Task: estimate the SevenNet-l3i5 (machine-learned potential) result for the neutral Mg vacancy in MgPtPdAg (space group Pmmm, No. 47) (32-site supercell, all Δμ = 0 relative to the elemental phases).
Answer: E_f 2.9 eV

Task: estimate the DFT (PBEsol) result for a neutral native O interstitial in MgSc₂MoO₆ (space group R3, No. 146) (40-site supercell, all Δμ = 0 relative to the elemental phases).
Answer: E_f -1.3 eV

Task: estimate the r2SCAN+SOC result for Sc₃Zr (space group P4/mmm, No. 123) (remark: doubtful: it includes the strain energy of another functional's geometry).
Answer: ΔEf 0.0 eV per atom

Q: What does r2SCAN meta-GGA give for a (100)-oriented surface of ScInN₂ (space group Pmma, No. 51) (film 11.3 angstroms in thickness)?
A: The surface formation energy is 2.3 J/m².